Calculated properties

BiSb₃Se₆ (space group P2₁/m, no. 11), (010) facet, 8.0 Å thick by DFT-r2SCAN → surface energy 0.2 J/m2
InN₃Sc₂ (space group P2/m, no. 10), Ga_In, substituted fraction x = 1/4 by DFT-r2SCAN → substitution energy -0.3 eV